Simulation summary

- HfNi2Si2 (space group I4/mmm): GGA-PBE ΔE_f -0.75 eV/atom
- CoTc3 (space group Pm-3m): MACE-MPA-0 (machine-learned potential) ΔE_f 0.03 eV/atom